First-principles data

crystal	space group	case	method	remark	result
K2CdPb	Cmcm	electrons	r2SCAN+SOC	The undoped crystal's own electrons and holes change the coefficient by 10 μV/K or more up to 10¹⁸ per cm³ at 300 K, up to 10¹⁹ at 600 K and up to 10²⁰ at 900 K, and the second set's often at heavier doping and lower temperature too. Those values hang on the gap, and on giving electrons and holes the same relaxation time. r2SCAN usually makes a gap too narrow. HSE06 gives these bands a gap of 0.36 eV	max. power factor/τ (Seebeck magnitude ≥ 100 μV/K, T = 300 K) 7.6 ×10¹⁰ W/(m K² s)
La1 Sc1 Se6 Y2	R3, no. 146	hole-type charge carriers	HSE06+SOC	-	max. power factor/τ (Seebeck magnitude ≥ 100 μV/K, T = 300 K) 5.4 ×10¹⁰ W/(m K² s)
grumiplucite (Bi2HgS4)	-	free carriers (electrons)	HSE06+SOC	-	highest power factor normalised by the relaxation time at 300 K 3.6 ×10¹⁰ W/(m K² s); highest power factor normalised by the relaxation time at 600 K 8.9 ×10¹⁰ W/(m K² s); highest power factor normalised by the relaxation time at 900 K 14 ×10¹⁰ W/(m K² s)
Ca1 Se6 Sn5	C2/m, no. 12	hole-type charge carriers	HSE06+SOC	-	max. power factor/τ (Seebeck magnitude ≥ 100 μV/K, T = 300 K) 8.8 ×10¹⁰ W/(m K² s)